DFT results

clean TiN(100), reaction Mn(EtCp)2 → Mn(EtCp)* + EtCp* (Mn(EtCp)2 = bis(ethylcyclopentadienyl)manganese), 1.16 nm² cell / r2SCAN+rVV10 (remark: a structure isn't fully relaxed; crowded by its periodic images) / atoms-in-molecules (AIM) charge of the reacting Mn atom at the transition state: 0.86 e